Calculated properties

NbSiC₂ [P3m1, #156] (-2% biaxial strain in the (0001) plane) was studied in GGA-PBE, where its cell length a equals 3.147 Å, its unit cell dimension c equals 16.77 Å, its density ρ equals 5.021 g/cc, its mean nearest-neighbour distance equals 1.954 Å, its distance from carbon to the closest atom in its first coordination shell equals 1.893 Å and its longest C–neighbour distance in the first coordination sphere equals 2.161 Å.
magnesium germanium nitride (MgGeN₂) [R3m, #160] (-0.75% biaxial strain in the (0001) plane) was studied in GGA-PBEsol, where its cell length a equals 3.176 Å, its unit cell dimension c equals 16.25 Å, its density ρ equals 4.387 g/cc, its mean nearest-neighbour distance equals 1.870 Å, its distance from magnesium to the closest atom in its first coordination shell equals 1.984 Å and its longest Mg–neighbour distance in the first coordination sphere equals 2.141 Å. When unstrained MgGeN2 (Pna21) is measured, the density is 4.41 g/cm³ (X-ray density, X-ray powder diffraction).
Y₂CdO₄ [I4/mmm, #139] (at 4 GPa) was studied in GGA-PBEsol, where its cell length a equals 4.055 Å, its unit cell dimension c equals 11.13 Å, its density ρ equals 6.427 g/cc, its mean nearest-neighbour distance equals 2.178 Å and its average nearest-neighbor distance at the 4-coordinate Cd site equals 2.028 Å.
Within GGA-PBE, AlB₅N₆ [P3m1, #156] is found to have a cell length a of 2.653 Å, a unit cell dimension c of 13.22 Å, a density ρ of 3.402 g/cc and a mean nearest-neighbour distance of 1.581 Å.